{"formula": "PdNiGe2", "sg": "Pmc21", "xc": "optB88-vdW", "density of states within about 0.2 eV of the Fermi energy [states/eV per atom]": 0.314}
{"formula": "BeF2", "sg": "P6222", "case": "Cu atom occupying a Be lattice site, 1 in 9", "xc": "PBE0", "calculated energy gap between occupied and unoccupied states [eV]": 5.803, "M_tot per cell [μ_B]": 1, "largest local spin magnetic moment μ_spin [μ_B]": 0.804}
{"formula": "TaWMo2P4", "sg": "Cm", "case": "neutral missing P atom (next to 3 Mo, 1 Ta and 2 W), 24-atom cell", "xc": "DFT (PBE)", "average outward relaxation of the first-neighbor shell around the defect [Å]": 0.017, "max. displacement of host atoms [Å]": 0.070}
{"formula": "Ga2Sc3InN6", "sg": "Cm", "xc": "PET-OMAD-S (machine-learned potential)", "volume per atom [A^3/atom]": 10.9}